DFT results

We ran r2SCAN on F replacing O adjacent to Al replacing Sc in cubic scandium(III) oxide (charge +1, on the Sc site with 6 O at 2.12 Å) and found that its O Bader charge (one atom, 3.3 Å from the defect center) is -1.39 e, its average partial charge from Bader analysis of 2 oxygen atoms 3.5 Å away from the defect center is -1.38 e, its average partial charge from Bader analysis of 2 scandium atoms 4.0 Å away from the defect center is 2.07 e, its O Bader charge (one atom, 4.1 Å from the defect center) is -1.37 e, its O Bader charge (one atom, 4.6 Å from the defect center) is -1.37 e and its O Bader charge (one atom, 4.9 Å from the defect center) is -1.37 e.

We ran rev-vdW-DF2 on the band of the antisymmetric Si-H stretch of SiH2 bonded to Cl and Si (one mode per cell) at the reacting site after the step SiH2Cl2(g) → SiH2Cl* + Cl* (at two neighbouring top atoms (bare Si and bare Si)) on (111)-oriented silicon with hydrogen surface termination outside the reaction site (1.2 nm² cell) (remark: the product may have lower forms) and found that its average length of the stretching bonds is 1.494 Å.

When one F atom on free-standing graphene with a trivacancy is calculated with r²SCAN+rVV10 (remark: r2SCAN+rVV10 missed the one such barrier measured; only between two bound sites, not for getting free; leaving the opening costs more), the sheet-crossing barrier E_b referenced to the landing site is 0.11 eV.

When a vacancy on the O sublattice adjacent to Mg replacing Ti in tetragonal strontium titanium oxide in I4/mcm (charge +1, spin 1/2, on the O site with 4 Sr and 2 Ti at a mean 2.49 Å, about C1 symmetry, nucleus: Sr with 11 O at 2.60 to 2.84 Å, 2.6 Å from the atom with the most spin) is calculated with HSE06 (remark: this charge is never the stable one; some of the distortion may be the host's own; the isotropic part lacks core polarization), the strontium-87 hyperfine tensor eigenvalue closest to zero is 5.07 MHz, the ⁸⁷Sr principal hyperfine coupling constant of intermediate magnitude is 5.83 MHz and the ⁸⁷Sr principal hyperfine coupling constant of largest magnitude is 6.50 MHz.

We ran HSE06 on V_As near the interface of coherently strained In₀.₅Al₀.₅As on In₀.₅Ga₀.₅As(001) (6.6 Å into the In0.5Ga0.5As from interface 1, at a site bonded to 2 Ga + 2 In, Fermi level at the VBM of In0.5Ga0.5As, against grey As) (remark: one site in one model; not converged with the cell's size; not checked against measurements) and found that its defect formation energy in charge state -1 is 3.53 eV.

We ran optB88-vdW//rev-vdW-DF2 on the reaction Rh(acac)(cod)* + O* → Rh(acac)* + cyclo[CH(O)CH2CH2CHCHCH2CH2CH]* on Rh(111) precovered with 7.6 O per nm² (1.57 nm² cell, acac: acetylacetonate, cod: 1,5-cyclooctadiene) (remark: the same calculation in rev-vdW-DF2 missed its lab check on clean surfaces' barriers; the layer rearranges into a higher form than its reference, and a lower one may exist; the layer has a lower arrangement that the search missed; the barrier may be too high, as the path starts above the reactants' lowest state; the search may have missed a lower arrangement of the layer; the barrier may be too low, as DFT didn't follow the whole path; DFT didn't follow the whole path) and found that its activation energy relative to the separately adsorbed reactants is 4.01 eV.

We ran r²SCAN on HSE06 geometries on Cr replacing Ti in rutile titania in P4₂/mnm (charge +1, spin 1/2, about C1 symmetry, nucleus: O with 1 Cr at 1.62 Å and 2 Ti at 2.22 Å, 1.62 Å from the atom with the most spin) (remark: in a test radical the isotropic part was over 25% off the all-electron value) and found that its Fermi contact hyperfine coupling a_iso of ¹⁷O is 13.2 MHz and its axial component of the ¹⁷O hyperfine tensor, (A∥ − A_iso)/2 is 4.03 MHz.

We ran r²SCAN with semicore states on an In atom (bonded to 6 O at 2.10 to 2.51 Å) in amorphous indium-zinc oxide (1:2 In:Zn) (defect-free, quenched sample 6) (remark: such values missed their lab check, which had only other elements; a learned potential made the glass; the sign means little, as η is near 1) and found that its ¹¹⁵In NMR quadrupolar coupling parameter C_Q is -245 MHz.

We ran HSE06 on S replacing P adjacent to N replacing P in zinc-blende gallium(III) phosphide in F-43m (charge 0, spin 1/2, about Cs symmetry, nucleus: Ga with 1 N at 2.05 Å, 2 P at 2.43 to 2.44 Å and 1 S at 2.59 Å, with the most spin) (remark: this charge is never the stable one; the isotropic part lacks core polarization) and found that its principal value of A(⁶⁹Ga) closest to zero is 2195 MHz, its ⁶⁹Ga principal hyperfine coupling constant (second largest in magnitude) is 2207 MHz and its ⁶⁹Ga principal hyperfine coupling constant (largest in magnitude) is 2254 MHz.

When vanadium replacing Al in ordered In₀.₂₅Al₀.₇₅As in P-43m (an ordered alloy) is calculated with DD-RSH-CAM, the r_min(V–As), charge state q = 0 is 2.51 Å, the magnitude of the V displacement from its lattice site for defect charge 0 is 0.01 Å, the r_min(V–As), charge state q = -1 is 2.56 Å and the magnitude of the V displacement from its lattice site for defect charge -1 is 0.13 Å.

When Al_6 cluster on TiN(111) with F at 100% of the next-layer N sites (lowest flat-lying form) is calculated with r²SCAN+rVV10 (remark: an idealized termination), the shortest Al-Al bond length in the cluster is 2.57 Å, the shortest bond length to surface F is 2.94 Å, the Q_Bader of the cluster is 0.34 e, the net Hirshfeld spin moment of the cluster is 0.2 μB and the E_adh (vs. isolated cluster at its as-adsorbed geometry, positive if bound) is 0.88 eV.

When interstitial N in alpha-Al2O3 in R-3c (net spin 2 μB at charge +1 and 1 μB at charge 0) is calculated with DD-r²SCAN (remark: the same atoms are lower as another defect; one vibration describes it poorly; such barriers missed their lab check, and real ones can be far lower), the height of the crossing point above the initial-state minimum in the configuration coordinate diagram, hole capture at q = 0 is 1.13 eV and the non-radiative hole-capture barrier by Marcus theory, starting from charge state 0 is 0.27 eV.

When a ferroelectric Pca2_1 ZrO₂(001) film sandwiched between Re(0001) electrodes under short-circuit conditions (8 cation planes thick, hcp Re strained to fit the film, abrupt single-domain model, polarization counted from cubic fluorite) is calculated with PBEsol on r²SCAN+rVV10 geometries (remark: not checked against measurements; the electrode is strained by up to 6.0%), the out-of-plane electric field E_film (negative if opposed to the polarization P) is 4.7 MV/cm.

When an ordered monolayer of the thiol C4H10S (R-SH → RS* + ½ H2, R = butyl) on bare CoSi2(111), ending in a Si-Co-Si trilayer (4.1 molecules per nm², 2 per cell) is calculated with optB88-vdW on rev-vdW-DF2 geometries (remark: not checked against measurements; noisy by about 0.05 eV), the work function of the bare surface is 5.32 eV.

When HCOOH* → CHOH* + O* on Ru(10-15) precovered with 1.2 dmbd nm⁻² (1.69 nm² cell, dmbd: 2,3-dimethylbutadiene) is calculated with harmonic transition-state theory on rev-vdW-DF2 (remark: this method missed its lab check on clean surfaces' barriers; any barrier to entering the layer is left out), the log10 of the reactive uptake coefficient at 300 °C, excluding site blocking by the layer is 0.0.

We ran r2SCAN on a Ga atom (bonded to 4 O; 3.27 Å from the defect) at two interstitial H from a split H2 (charge 0; as one H on metal and a hydroxyl; the metals nearest to either H are Zn at 1.6 Å, Zn at 1.9 Å, Ga at 2.3 Å, Zn at 2.5 Å and In at 2.7 Å) in amorphous In-Ga-Zn-O (In:Ga:Zn = 3:1:2) (remark: not checked against measurements; a learned potential made the glass; includes a lasting rearrangement of the glass; with the core hole its sign may differ) and found that its initial-state chemical shift of the Ga 1s binding energy from its mean in the defect-free film is 0.14 eV and its defect-induced initial-state shift in the Ga 1s binding energy of the same atom is 0.12 eV.

We ran HSE06 on a vacancy on the O sublattice adjacent to Cl replacing O in monoclinic zirconium oxide (charge +2, spin 1/2, on the O site with 3 Zr at a mean 2.09 Å and the O site with 3 Zr at a mean 2.09 Å, about C1 symmetry, nucleus: O with 4 Zr at 2.09 to 2.27 Å, 2.09 Å from the atom with the most spin) and found that its Fermi contact hyperfine coupling a_iso of ¹⁷O is -6.71 MHz, its axial component of the ¹⁷O hyperfine tensor, (A∥ − A_iso)/2 is -1.51 MHz, its ¹⁷O quadrupole coupling constant is -0.74 MHz, its asymmetry parameter of the electric-field-gradient (EFG) tensor is 0.80, its N↑ − N↓ in the atom's Voronoi cell is 0.010 electrons and its s-orbital spin population in the atom's PAW sphere is 0.001 electrons.

When germanium monotelluride (GeTe) in R3m (polar rhombohedral structure, in hydrostatic tension) is calculated with r2SCAN, the elastic strain energy per atom at an average linear strain of 0.8% is 1.4 meV/atom, the elastic strain energy per atom at an average linear strain of 2% is 7.4 meV/atom, the elastic strain energy per atom at an average linear strain of 3% is 14.9 meV/atom, the elastic strain energy per atom at an average linear strain of 3.5% is 19.2 meV/atom, the elastic strain energy per atom at an average linear strain of 4% is 23.5 meV/atom and the elastic strain energy per atom at an average linear strain of 4.4% is 27.2 meV/atom.

When an ordered monolayer of the phosphonic acid C18H39O3P (R-PO(OH)2 → RPO3H* + H*, R = octadecyl, H* on a surface anion) on pristine (110) surface of rutile GeO₂ (2.8 molecules per nm², 1 per cell) is calculated with optB88-vdW on rev-vdW-DF2 geometries (remark: not checked against measurements; sensitive to the slab's thickness), the average reaction energy per adsorbate (uncoated surface and gas as reference, negative = favourable) is -5.07 eV.

When a single zinc adatom on the clean (100) surface of germanium with a p(2×2) buckled-dimer reconstruction is calculated with PBEsol (remark: the same calculation in r2SCAN+rVV10 missed its lab check on metal adatoms), the adsorption energy referenced to the isolated gas-phase atom (negative if bound) is -1.104 eV.

When dissolved Mn in RuTi in Pm-3m (rich limits set by the pure elements or spontaneous vacancies, ignoring other compounds) is calculated with PBEsol on r²SCAN geometries (remark: the same calculation in r2SCAN missed its lab check; this route is in doubt), the activation energy for Ru-vacancy-mediated diffusion at equilibrium under Ru-rich conditions, referenced to the most stable site is 7.30 eV and the activation energy for Ru-vacancy-mediated diffusion at equilibrium under Ti-rich conditions, referenced to the most stable site is 5.40 eV.

When InGaZnO₄ (space group R3m) doped with 1.4×10²¹ cm⁻³ Te on 11.1% of the Ga sites (crystal with Ga and Zn in separate layers, periodic array of neutral dopants, at the undoped r2SCAN lattice, site symmetry m, no spin-orbit coupling) is calculated with LAK on r²SCAN geometries (remark: not checked against measurements; another form is close in energy, and other methods may prefer it; the conduction band edge is ill-defined), the doping-induced shift of the lowest sublevel of the split E_c (minority spin, ↓) is -1.642 eV, the spectral weight (SW) of the lowest-energy minority-spin level arising from CBM splitting is 29 %, the ΔE on doping, 2nd-lowest split CBM level (minority spin) is 0.481 eV and the spectral weight of the 2nd-lowest sublevel of the split CB edge for minority spin is 66 %.

We ran r2SCAN on the 10 O atoms (those within 4 Å of the defect) at an O vacancy (charge 0; the missing O was bonded to 3 Ga; nearest metals Ga at 1.5 Å, Ga at 1.6 Å, Ga at 2.3 Å, In at 3.5 Å and Ga at 3.7 Å) in amorphous indium-gallium oxide (1:5 In:Ga) (remark: not checked against measurements; a learned potential made the glass) and found that its initial-state ⟨E_B(defect) − E_B(no defect)⟩ for the O 1s level of the same atoms is -0.09 eV.

When the formation of [Au(C₂O₄)₂]⁻ from [Au(C₂O₄)(H₂O)₂]⁺ and C₂O₄²⁻ in aqueous solution with release of 2 H₂O (ligand, in any protonation state: oxalate) is calculated with r²SCAN-D4/SMD//B3LYP-D4 with 12 explicit outer waters (remark: the same calculation in ωB97M-V/SMD missed its lab check; the method's mean absolute error on like measurements is 2.9 log units), the log10 of the stability constant at 25 °C is 7.3.